Calculated properties

## diffusion of the pair of substitutional O and a vacancy on N sites along the Σ17 (410)[001] symmetric tilt grain boundary in rock-salt TiN
PBEsol results
remark: not checked against measurements
defect formation energy at the boundary minus that of the same defect in bulk TiN: -0.33 eV